Formula & Case & Method & Remark & Result \\
\hline
bare (110) surface of GaAs & etch step *GaBr + HBr(g) → *GaBr-Br + H (on 1 As), where Br is shared with Ga (HBr splitting its H-Br bond; once the site has reacted with 1 HBr), supercell cross-section 1.35 nm² & r2SCAN+rVV10 & the molecule first splits at other atoms; the saddle covers only a later part of the step; charges from the smooth valence density & Bader charge of the reacting Ga atom at the transition state 1.02 e; Bader charge of the reacting As atom at the transition state -0.24 e; Bader charge of the reacting Br atom at the transition state -0.58 e; Bader charge of the reacting H atom at the transition state -0.19 e \\
amorphous InGaZnO4 with 6.9 OH per nm² & reaction O-Hf(C5H5)(NMe2)2* + H2O → O-Hf(C5H5)(NMe2)(OH)* + HNMe2 (co-reactant's ligand exchange; following O-H* + HfCp(NMe2)3 → O-Hf(C5H5)(NMe2)2* + HNMe2; the grafted Hf is bonded to two O of the surface), 1.16 nm² cell & r2SCAN+rVV10 & one patch of a glass that a learned potential made; the saddle may be that of another motion & Bader charge of the reacting Ga atom at the transition state 1.89 e; Bader charge of the reacting Hf atom at the transition state 2.50 e; Bader charge of the reacting N atom at the transition state -1.20 e; Bader charge of the reacting O atom at the transition state -1.20 e; Bader charge of the reacting H atom at the transition state 0.62 e \\
GaF₃(011̄2) slab at its fivefold-coordinated site & ligand transfer F* + SiHCl(CH3)2 → H* + SiFCl(CH3)2, which hands H to a top Ga atom (originally bonded to 5 F), 2.01 nm^2 surface supercell & r2SCAN+rVV10 & - & Bader charge of the reacting Ga atom at the transition state 2.11 e; Bader charge of the reacting F atom at the transition state -0.81 e; Bader charge of the reacting Si atom at the transition state 2.86 e; Bader charge of the reacting H atom at the transition state -0.58 e \\
bare GaP(110) surface & etch step COF2(g) → COF (on 1 P) + F (on 1 Ga) (COF2 breaking its C-F bond), 1.25 nm^2 surface supercell & r2SCAN+rVV10 & the saddle covers only a later part of the step & Bader charge of the reacting Ga atom at the transition state 1.00 e; Bader charge of the reacting P atom at the transition state -0.35 e; Bader charge of the reacting C atom at the transition state 1.58 e; Bader charge of the reacting F atom at the transition state -0.65 e \\
hydroxylated β-Ga₂O₃(010) with 5.8 terminal and 5.8 bridging OH/nm² & reaction OH* + H2S → SH* + H2O (surface group's replacement), periodic surface cell, 1.37 nm² & r2SCAN+rVV10 & - & Bader charge of the reacting Ga atom at the transition state 1.97 e; Bader charge of the reacting O atom at the transition state -1.23 e; Bader charge of the reacting S atom at the transition state -0.37 e; Bader charge of the reacting H atom at the transition state 0.39 e \\